Calculated properties

## N_Si + H near the SiO<sub>2</sub>/Si(001) interface (model 2), a-SiO<sub>2</sub> side of interface 1, d = 0.8 Å
r2SCAN meta-GGA results
remark: one site in one model; includes a wider rearrangement of the stack; its rebonding leaves an atom further out short of a bond; its depth differs with its charge; not checked against measurements
E<sub>bind</sub> of H (isolated-atom reference, positive = stable against loss of the atom), same charge +1 with and without the atom: 2.19 eV
H detachment energy to a free atom (electron chemical potential at the Si valence band top, positive if bound): 3.50 eV
energy gained on binding a free hydrogen atom when the Fermi level lies at silicon mid-gap: 3.88 eV

## V_Si-H complex near the interface of SiO<sub>2</sub> on polar 4H-SiC faces, 0.7 Å deep in 4H-SiC, interface 1, Si-face (0001) 4H-SiC/SiO<sub>2</sub>
r2SCAN meta-GGA results
remark: one site in one model; the defect moves or rebonds away from this site; includes a wider rearrangement of the stack; the passivant doesn't stay bonded at the defect; its depth differs with its charge; not checked against measurements
E<sub>bind</sub> of H (isolated-atom reference, positive = stable against loss of the atom), same charge +2 with and without the atom: 1.80 eV
energy gained on binding a free H atom with the Fermi level at the top of the 4H-SiC valence band: 2.54 eV

## vacant N site with H introduced at the defect near the boundary between Si<sub>2</sub>N<sub>2</sub>O and (001)-oriented Si, at a depth of 0.2 Å in the Si from interface 1
HISS results
remark: one site in one model; the defect moves or rebonds away from this site; includes a wider rearrangement of the stack; not checked against measurements
E<sub>bind</sub> of H (isolated-atom reference, positive = stable against loss of the atom), same charge 0 with and without the atom: 3.13 eV
H detachment energy to a free atom (electron chemical potential at the Si valence band top, positive if bound): 2.32 eV
energy gained on binding a free hydrogen atom when the Fermi level lies at silicon mid-gap: 3.03 eV
hydrogen binding energy referenced to the free atom for a Fermi level at the silicon conduction band edge (positive when bound): 2.80 eV

## an In vacancy with added H near the interface of amorphous HfO2 on amorphous In2O3, 3.0 Å into the amorphous In2O3 from interface 1
HISS results
remark: one site in one model; includes a wider rearrangement of the stack; its depth differs with its charge; not checked against measurements
E<sub>bind</sub> of H (isolated-atom reference, positive = stable against loss of the atom), same charge +1 with and without the atom: 4.05 eV

## P replacing one Ge atom near the interface of the GeO<sub>2</sub>/Ge(001) stack after H addition, at a depth of 3.6 Å in the Ge from interface 1
r2SCAN meta-GGA results
remark: one site in one model; the passivant doesn't stay bonded at the defect; not checked against measurements
E<sub>bind</sub> of H (isolated-atom reference, positive = stable against loss of the atom), same charge -1 with and without the atom: 1.28 eV

## N replacing O, plus added H, near the interface of an amorphous Al<sub>2</sub>O<sub>3</sub> layer on amorphous InGa<sub>3</sub>Zn<sub>2</sub>O<sub>8</sub>, a-InGa<sub>3</sub>Zn<sub>2</sub>O<sub>8</sub> side of interface 1, d = 6.3 Å
HISS results
remark: one site in one model; includes a wider rearrangement of the stack; an unsure charge correction; the passivant doesn't stay bonded at the defect; not checked against measurements
E<sub>bind</sub> of H (isolated-atom reference, positive = stable against loss of the atom), same charge +5 with and without the atom: 4.31 eV
E<sub>bind</sub> of H (isolated-atom reference, positive = stable against loss of the atom), same charge +4 with and without the atom: 3.23 eV
energy gain on capture of a free H atom (positive if bound), Fermi level at the a-InGa<sub>3</sub>Zn<sub>2</sub>O<sub>8</sub> valence band maximum: 6.41 eV
detachment energy of hydrogen as a free atom when the Fermi level lies at midgap of amorphous InGa<sub>3</sub>Zn<sub>2</sub>O<sub>8</sub>: 4.50 eV

## an O vacancy with added H near the interface of monoclinic HfO2(001) on amorphous SiO2, 2.0 Å into the amorphous SiO2 from interface 1
r2SCAN meta-GGA results
remark: one site in one model; includes a wider rearrangement of the stack; not checked against measurements
E<sub>bind</sub> of H (isolated-atom reference, positive = stable against loss of the atom), same charge +1 with and without the atom: 4.18 eV
binding energy (positive if bound) relative to a free H atom (Fermi level at mid-gap of monoclinic HfO2): 3.05 eV

## V_As–H complex near the interface of Al<sub>2</sub>O<sub>3</sub> with As-terminated In<sub>0.5</sub>Ga<sub>0.5</sub>As(001), 1.1 Å inside the In<sub>0.5</sub>Ga<sub>0.5</sub>As from interface 1, where its top As-terminated (001) surface meets Al<sub>2</sub>O<sub>3</sub>
HISS results
remark: one site in one model; its depth differs with its charge; not checked against measurements
E<sub>bind</sub> of H (isolated-atom reference, positive = stable against loss of the atom), same charge 0 with and without the atom: 2.59 eV

## an N vacancy with added H near the interface of h-BN on monolayer MoS2, 1.8 Å into the h-BN from interface 1
HSE06+D3(BJ) results
remark: one site in one model; includes a wider rearrangement of the stack; its depth differs with its charge; not checked against measurements
E<sub>bind</sub> of H (isolated-atom reference, positive = stable against loss of the atom), same charge +1 with and without the atom: 1.64 eV
binding energy (positive if bound) relative to a free H atom, Fermi level at mid-gap of monolayer MoS<sub>2</sub>: 2.20 eV
atomic H binding energy (positive if bound), E<sub>F</sub> at the CBM of single-layer MoS<sub>2</sub>: 3.26 eV

## •N≡Si2Ga dangling bond with an added H, near the interface of Si<sub>3</sub>N<sub>4</sub> on polar-face GaN, a-Si<sub>3</sub>N<sub>4</sub>/GaN(0001) Ga-face, interface 1, 1.1 Å into the a-Si<sub>3</sub>N<sub>4</sub>
r2SCAN meta-GGA results
remark: one site in one model; a lower structure may be missing; a form with H as a separate proton is probably lower; not checked against measurements
E<sub>bind</sub> of H (isolated-atom reference, positive = stable against loss of the atom), same charge 0 with and without the atom: 4.03 eV
binding energy (BE) relative to gas-phase atomic H (E<sub>F</sub> − E<sub>VBM</sub> = 0 in GaN, positive means bound): 3.53 eV

## B on Si's site with added H near the HfO<sub>2</sub>/SiO<sub>2</sub>/Si<sub>0.75</sub>Ge<sub>0.25</sub>(001) interface, with Si<sub>0.75</sub>Ge<sub>0.25</sub> strained to Si, d = 7.3 Å into Si<sub>0.75</sub>Ge<sub>0.25</sub>, measured from interface 1 (SiO<sub>2</sub> on the upper (001) face of Si<sub>0.75</sub>Ge<sub>0.25</sub>)
HISS results
remark: one site in one model; not checked against measurements
E<sub>bind</sub> of H (isolated-atom reference, positive = stable against loss of the atom), same charge -1 with and without the atom: 0.88 eV
binding energy (BE) relative to gas-phase atomic H (E<sub>F</sub> − E<sub>VBM</sub> = 0 in Si<sub>0.75</sub>Ge<sub>0.25</sub>, positive means bound): 2.33 eV
binding energy with respect to free atomic hydrogen for a mid-gap Fermi level in Si<sub>0.75</sub>Ge<sub>0.25</sub> (positive means favourable): 1.75 eV
H binding energy E<sub>b</sub> (free-atom reference, positive if bound, E<sub>F</sub> at the Si<sub>0.75</sub>Ge<sub>0.25</sub> CBM): 1.16 eV

## C on Ga's site with added H near the interface of Al2O3 on GaN(0001), depth 1.3 Å in the GaN, Ga-polar (0001) face against Al<sub>2</sub>O<sub>3</sub>, interface 1
r2SCAN meta-GGA results
remark: one site in one model; includes a wider rearrangement of the stack; the passivant doesn't stay bonded at the defect; not checked against measurements
E<sub>bind</sub> of H (isolated-atom reference, positive = stable against loss of the atom), same charge -2 with and without the atom: 4.08 eV

## an N dangling bond (backed by two Si) with added H near the interface of Si3N4 on Si(001), 3.1 Å into the amorphous Si3N4 from interface 1
HISS results
remark: one site in one model; a lower structure may be missing; not checked against measurements
E<sub>bind</sub> of H (isolated-atom reference, positive = stable against loss of the atom), same charge 0 with and without the atom: 4.87 eV
H detachment energy to a free atom (electron chemical potential at the Si valence band top, positive if bound): 4.68 eV
energy gained on binding a free hydrogen atom when the Fermi level lies at silicon mid-gap: 3.98 eV
hydrogen binding energy referenced to the free atom for a Fermi level at the silicon conduction band edge (positive when bound): 3.27 eV

## an O vacancy with added H near the interface of amorphous Al2O3 on amorphous SiO2, 2.1 Å into the amorphous Al2O3 from interface 1
HSE06 hybrid DFT results
remark: one site in one model; not checked against measurements
E<sub>bind</sub> of H (isolated-atom reference, positive = stable against loss of the atom), same charge +1 with and without the atom: 3.77 eV
E<sub>bind</sub> of H (isolated-atom reference, positive = stable against loss of the atom), same charge 0 with and without the atom: 2.17 eV

## O vacancy with added H near the amorphous SiO<sub>2</sub>/amorphous InGaZnO<sub>4</sub> interface, a-InGaZnO<sub>4</sub> side of interface 2, d = 3.1 Å
HSE06 hybrid DFT results
remark: one site in one model; a lower structure may be missing; the passivant doesn't stay bonded at the defect; an unsure charge correction; its depth differs with its charge; not checked against measurements
energy gain on capture of a free H atom (positive if bound), Fermi level at the a-InGaZnO<sub>4</sub> valence band maximum: 5.19 eV
detachment energy of hydrogen as a free atom when the Fermi level lies at midgap of amorphous InGaZnO<sub>4</sub>: 3.88 eV

## As vacancy complexed with H near the interface of coherently strained In<sub>0.5</sub>Ga<sub>0.5</sub>As on InP(001), at a depth of 0.8 Å in the In<sub>0.5</sub>Ga<sub>0.5</sub>As from interface 1
HISS results
remark: one site in one model; its depth differs with its charge; not checked against measurements
E<sub>bind</sub> of H (isolated-atom reference, positive = stable against loss of the atom), same charge +2 with and without the atom: 3.00 eV
binding energy (BE) relative to gas-phase atomic H (E<sub>F</sub> − E<sub>VBM</sub> = 0 in In<sub>0.5</sub>Ga<sub>0.5</sub>As, positive means bound): 2.73 eV

## Al on Ga's site with added H near the interface of amorphous SiO2 on β-Ga2O3(-201), 2.5 Å on the β-Ga<sub>2</sub>O<sub>3</sub> side of interface 1
HSE06 hybrid DFT results
remark: one site in one model; includes a wider rearrangement of the stack; its depth differs with its charge; not checked against measurements
E<sub>bind</sub> of H (isolated-atom reference, positive = stable against loss of the atom), same charge +2 with and without the atom: 3.67 eV
binding energy (positive if bound) relative to a free H atom (Fermi level at the VBM of β-Ga2O3): 5.06 eV

## Si dangling bond with N_3 back-bonding and an added H, near the Si<sub>3</sub>N<sub>4</sub>/Al<sub>0.25</sub>Ga<sub>0.75</sub>N interface on the polar faces, a-Si<sub>3</sub>N<sub>4</sub>/Al<sub>0.25</sub>Ga<sub>0.75</sub>N(000-1) N-face, interface 2, 5.1 Å into the a-Si<sub>3</sub>N<sub>4</sub>
r2SCAN meta-GGA results
remark: one site in one model; a lower structure may be missing; not checked against measurements
binding energy with respect to free atomic hydrogen for a mid-gap Fermi level in Al<sub>0.25</sub>Ga<sub>0.75</sub>N (positive means favourable): 4.02 eV
H binding energy E<sub>b</sub> (free-atom reference, positive if bound, E<sub>F</sub> at the Al<sub>0.25</sub>Ga<sub>0.75</sub>N CBM): 3.77 eV

## an O vacancy with added H near the interface of Al2SiO5 on GaN(0001), 1.1 Å into the amorphous Al2SiO5 from interface 2, the N face, (000-1), of GaN against Al2SiO5
HISS results
remark: one site in one model; not checked against measurements
E<sub>bind</sub> of H (isolated-atom reference, positive = stable against loss of the atom), same charge +1 with and without the atom: 3.77 eV
H binding energy E<sub>b</sub> (free-atom reference, positive if bound, E<sub>F</sub> at the GaN CBM): 1.91 eV

## W replacing Zn, plus added H, near the interface of an amorphous HfO<sub>2</sub> layer on amorphous InGaZn<sub>4</sub>O<sub>7</sub>, a-InGaZn<sub>4</sub>O<sub>7</sub> side of interface 1, d = 2.7 Å
HSE06 hybrid DFT results
remark: one site in one model; includes a wider rearrangement of the stack; an unsure charge correction; its depth differs with its charge; not checked against measurements
E<sub>bind</sub> of H (isolated-atom reference, positive = stable against loss of the atom), same charge +4 with and without the atom: 2.35 eV
energy gain on capture of a free H atom (positive if bound), Fermi level at the a-InGaZn<sub>4</sub>O<sub>7</sub> valence band maximum: 4.79 eV
detachment energy of hydrogen as a free atom when the Fermi level lies at midgap of amorphous InGaZn<sub>4</sub>O<sub>7</sub>: 3.55 eV
E<sub>b</sub>(H) at E<sub>F</sub> = E<sub>C</sub> of a-InGaZn<sub>4</sub>O<sub>7</sub> (vs. free H atom, E<sub>b</sub> > 0 means bound): 2.35 eV

## a Ge dangling bond (backed by two Si and one Ge) with added H near the interface of SiO2 on relaxed Si0.5Ge0.5(001), 0.6 Å into the Si0.5Ge0.5 from interface 2
HISS results
remark: one site in one model; a lower structure may be missing; the same calculation in HSE06 missed its lab check
E<sub>bind</sub> of H (isolated-atom reference, positive = stable against loss of the atom), same charge 0 with and without the atom: 3.25 eV
binding energy (BE) relative to gas-phase atomic H (E<sub>F</sub> − E<sub>VBM</sub> = 0 in Si<sub>0.5</sub>Ge<sub>0.5</sub>, positive means bound): 3.25 eV
binding energy with respect to free atomic hydrogen for a mid-gap Fermi level in Si<sub>0.5</sub>Ge<sub>0.5</sub> (positive means favourable): 3.25 eV
H binding energy E<sub>b</sub> (free-atom reference, positive if bound, E<sub>F</sub> at the Si<sub>0.5</sub>Ge<sub>0.5</sub> CBM): 2.86 eV

## O vacancy with added H near the amorphous Hf<sub>0.5</sub>Zr<sub>0.5</sub>O<sub>2</sub>/amorphous SiO<sub>2</sub> interface, a-Hf<sub>0.5</sub>Zr<sub>0.5</sub>O<sub>2</sub> side of interface 1, d = 0.3 Å
HISS results
remark: one site in one model; a lower structure may be missing; the passivant doesn't stay bonded at the defect; includes a wider rearrangement of the stack; not checked against measurements
E<sub>bind</sub> of H (isolated-atom reference, positive = stable against loss of the atom), same charge +2 with and without the atom: 0.29 eV
energy gain on capture of a free H atom (positive if bound), Fermi level at the a-Hf<sub>0.5</sub>Zr<sub>0.5</sub>O<sub>2</sub> valence band maximum: 5.81 eV
detachment energy of hydrogen as a free atom when the Fermi level lies at midgap of amorphous Hf<sub>0.5</sub>Zr<sub>0.5</sub>O<sub>2</sub>: 2.76 eV

## Si vacancy with added H near the interface of Si<sub>4</sub>O<sub>5</sub>N<sub>2</sub> on Si(001), at a depth of 1.0 Å in the Si from interface 1
r2SCAN meta-GGA results
remark: one site in one model; the passivant doesn't stay bonded at the defect; the defect moves or rebonds away from this site; not checked against measurements
E<sub>bind</sub> of H (isolated-atom reference, positive = stable against loss of the atom), same charge +1 with and without the atom: 3.51 eV
H detachment energy to a free atom (electron chemical potential at the Si valence band top, positive if bound): 3.51 eV
energy gained on binding a free hydrogen atom when the Fermi level lies at silicon mid-gap: 3.30 eV

## O dangling bond (backed by three Hf) with added H near the interface of amorphous HfO2 on monolayer WS2, a-HfO<sub>2</sub> side of interface 2, d = 1.5 Å
HSE06+D3(BJ) results
remark: one site in one model; the defect moves or rebonds away from this site; a lower structure may be missing; not checked against measurements
energy to remove the bound H as a free atom, with E<sub>F</sub> at the VBM of monolayer WS<sub>2</sub>: 4.62 eV

## O vacancy plus H close to the interface between amorphous Al<sub>2</sub>O<sub>3</sub> and β-phase Ga<sub>2</sub>O<sub>3</sub>(-201), a-Al<sub>2</sub>O<sub>3</sub> side of interface 1, d = 3.1 Å
HSE06 hybrid DFT results
remark: one site in one model; not checked against measurements
E<sub>bind</sub> of H (isolated-atom reference, positive = stable against loss of the atom), same charge +1 with and without the atom: 3.89 eV

## O dangling bond (back-bonded to two Hf atoms) with added H near the amorphous HfO<sub>2</sub>/monolayer MoS<sub>2</sub> interface, a-HfO<sub>2</sub> side of interface 1, d = 1.2 Å
r2SCAN+rVV10 results
remark: one site in one model; a lower structure may be missing; not checked against measurements
E<sub>bind</sub> of H (isolated-atom reference, positive = stable against loss of the atom), same charge 0 with and without the atom: 4.99 eV
energy to remove the bound H as a free atom, with E<sub>F</sub> at the VBM of monolayer MoS<sub>2</sub>: 4.99 eV
binding energy (positive if bound) relative to a free H atom, Fermi level at mid-gap of monolayer MoS<sub>2</sub>: 4.27 eV
atomic H binding energy (positive if bound), E<sub>F</sub> at the CBM of single-layer MoS<sub>2</sub>: 3.40 eV

## N on O's site with added H near the interface of amorphous HfO2 on amorphous InGa3Zn2O8, 2.3 Å into the amorphous InGa3Zn2O8 from interface 1
r2SCAN meta-GGA results
remark: one site in one model; includes a wider rearrangement of the stack; not checked against measurements
E<sub>bind</sub> of H (isolated-atom reference, positive = stable against loss of the atom), same charge +2 with and without the atom: 3.69 eV
E<sub>bind</sub> of H (isolated-atom reference, positive = stable against loss of the atom), same charge +1 with and without the atom: 3.76 eV
E<sub>bind</sub> of H (isolated-atom reference, positive = stable against loss of the atom), same charge 0 with and without the atom: 4.66 eV
E<sub>b</sub>(H) at E<sub>F</sub> = E<sub>C</sub> of a-InGa<sub>3</sub>Zn<sub>2</sub>O<sub>8</sub> (vs. free H atom, E<sub>b</sub> > 0 means bound): 4.51 eV

## interfacial In dangling bond backed by two As and one O, with H added, in Al<sub>2</sub>O<sub>3</sub> on In-terminated InAs(001), 0.5 Å from interface 2 on the InAs side, bottom cation-terminated InAs(001) surface in contact with Al<sub>2</sub>O<sub>3</sub>
r2SCAN meta-GGA results
remark: one site in one model; a nearby site is lower; a lower state of another sort isn't counted; a lower structure may be missing; not checked against measurements
binding energy (BE) relative to gas-phase atomic H (E<sub>F</sub> − E<sub>VBM</sub> = 0 in InAs, positive means bound): 1.66 eV
binding energy with respect to free atomic hydrogen for a mid-gap Fermi level in InAs (positive means favourable): 1.66 eV
H binding energy E<sub>b</sub> (free-atom reference, positive if bound, E<sub>F</sub> at the InAs CBM): 1.66 eV